DFT results

With r2SCAN + SOC, we obtain for YGaO3 (space group P63/mmc) a valence-band spin splitting of 0.00 meV, a linear spin-splitting coefficient for holes of 0.00 eV Å, a spin splitting ΔCB of 0.00 meV and a conduction-band spin-splitting coefficient α of 0.00 eV Å.